Crystal; Space group; System; Theory; Remark; Surface energy σ [J m-2]
SrCaPtAl; R3m; (11-20) surface, 6.5 Å film; TM; doubtful: it includes the strain energy of another functional's geometry; 0.89
monoclinic Pb4MgS4Se(010) surface; C2/m; 8.2 Å film; MACE-MPA-0 (machine-learned potential); -; 0.20
rhombohedral Au6SrSi(10-10) surface; R-3m; 9.7 Å film; HSE06; doubtful: it includes the strain energy of another functional's geometry; 0.51
hexagonal YSeF(11-20) surface; P6_3/mmc; 7.9 Å film; PET-MAD-S 1.6 (machine-learned potential); -; 0.75
CdHfF6; Fm-3m; (001) surface, 12.6 Å film; optPBE-vdW; doubtful: it includes the strain energy of another functional's geometry; 0.37
tetragonal Al3Au4(110) surface; I4/mmm; 12.2 Å film; r²SCAN+SOC; -; 0.72
orthorhombic BiSn2Ag(001) surface; Cmcm; 12.8 Å film; LDA; doubtful: it includes the strain energy of another functional's geometry; 0.66
tetragonal GaNi2La2(100) surface; P4/mbm; 10.8 Å film; mBEEF; doubtful: it includes the strain energy of another functional's geometry; 1.03